Calculated properties

Formula; Space group; Method; Result; experimental value
KVO2F2; P21/m; r2SCAN; "density of states effective mass for electrons 9.5 m₀; conduction-band effective DOS at 300 K 7.4e+20 cm⁻³; gap to the next-higher conduction band 0.02 eV; mh* 1.9 m₀; hole DOS mass mdh 10 m₀; effective density of states at the valence band edge at 300 K 8.1e+20 cm⁻³"; -
C7H15B10N; P-1; r²SCAN+rVV10; "density of states effective mass for electrons 4.6 m₀; conduction-band effective DOS at 300 K 2.5e+20 cm⁻³; gap to the next-higher conduction band 0.11 eV; hole DOS mass mdh 19 m₀; effective density of states at the valence band edge at 300 K 2.1e+21 cm⁻³; ΔE(VB1–VB2) 0.17 eV"; -
ZnS; P3m1; r2SCAN; "density of states effective mass for electrons 0.20 m₀; conduction-band effective DOS at 300 K 2.3e+18 cm⁻³; gap to the next-higher conduction band 0.01 eV; mh* 1.4 m₀; hole DOS mass mdh 1.9 m₀; effective density of states at the valence band edge at 300 K 6.5e+19 cm⁻³"; ZnS (phase not stated): hole mass 0.58 m_e
RaTcO3; P63/mmc; r2SCAN; "density of states effective mass for electrons 3.3 m₀; conduction-band effective DOS at 300 K 1.5e+20 cm⁻³; energy separation to the next conduction band of the same spin 0.15 eV; mh* 4.3 m₀; hole DOS mass mdh 18 m₀; effective density of states at the valence band edge at 300 K 1.9e+21 cm⁻³"; -